HSE06 predicts that Cs$_2$NbF$_6$ (space group #63) has a calculated energy gap of 2.39 eV.

r2SCAN predicts that LaIr4Zn (space group P-6m2) has a ΔH$_f$ of -0.50 eV atom⁻¹.

r2SCAN predicts that Au13Al5 (space group C2/m) has an Au 5d electron count per atom (filled states) of 9.7, a centroid of the occupied Au 5d PDOS (E$_F$ = 0) of -5.19 eV, an Al 3p electron count per atom (filled states) of 2.5 and a centroid of the occupied Al 3p PDOS (E$_F$ = 0) of -4.65 eV.

r2SCAN gives Sr$_2$RhAgC (space group #123) a wavelength of the reflectance dip of 470 nm and a reflectivity at the dip wavelength of 44 %.

r2SCAN gives Ni$_2$Cu (space group #139) a Fermi-level density of states of 0.68 per eV per atom.

r2SCAN gives Sc$_3$MoAl$_8$ (space group #160) a Sc 3d electron count per atom (filled states) of 1.9, a centroid of the occupied Sc 3d PDOS (E$_F$ = 0) of -1.70 eV, a Mo 4d electron count per atom (filled states) of 5.5, a centroid of the occupied Mo 4d PDOS (E$_F$ = 0) of -1.78 eV, an Al 3p electron count per atom (filled states) of 2.3 and a centroid of the occupied Al 3p PDOS (E$_F$ = 0) of -3.86 eV.

r2SCAN predicts that Ta$_2$RuPd (space group #123) has a reflectivity at 450 nm of 57 %, a reflectivity at 550 nm of 59 %, a reflectivity at 633 nm of 59 % and a reflectivity at 650 nm of 59 %.

r2SCAN predicts that ZnGa$_5$Sn (space group #123) has an interband ε$_2$ at 3 eV of 8.3 and an interband ε$_2$ at 5 eV of 1.9.

r2SCAN gives Sc4Rh2CuGa (space group R-3m) an orbital-resolved DOS at E$_F$ for Sc 3d (eV⁻¹ per Sc atom) of 0.52, an orbital-resolved DOS at E$_F$ for Rh 4d (eV⁻¹ per Rh atom) of 0.35, an orbital-resolved DOS at E$_F$ for Cu 3d (eV⁻¹ per Cu atom) of 0.12, an orbital-resolved DOS at E$_F$ for Ga 4s (eV⁻¹ per Ga atom) of 0.038 and an orbital-resolved DOS at E$_F$ for Ga 4p (eV⁻¹ per Ga atom) of 0.40.

r2SCAN gives La$_3$Rh$_2$Cu$_2$Si$_4$ (space group #71) a plasma energy of 3.71 eV, a Fermi velocity v$_F$ (rms) of 4.12 ×10⁵ m/s, a product of resistivity and mean free path of 15.8 ×10⁻¹⁶ Ω m², a plasma frequency along the direction where it is lowest of 3.30 eV, an ω$_p$,max of 4.20 eV and a ρλ product along the best axis of 13.1 ×10⁻¹⁶ Ω m².

r2SCAN shifted to the HSE06 gap predicts that Na$_2$PbNpF$_8$ (space group #47) has an optical absorption edge at 1 μm⁻¹ (direct transitions only) of 3.45 eV, a calculated energy difference ΔE (absorption onset minus band gap) of 0.20 eV, an optical absorption edge at 10 μm⁻¹ (direct transitions only) of 7.20 eV, an absorption coefficient at 589 nm from direct transitions of 0.00 per μm and an ideal solar conversion efficiency of a 0.5 micron thick PV cell without phonon-assisted absorption of 1.0 %.

r2SCAN predicts that TiTaNb2 (space group P4/mmm) has an average Bader volume per Ti atom of 12.1 Å^3, an average Bader volume per Ta atom of 20.1 Å^3 and an average Bader volume per Nb atom of 19.5 Å^3.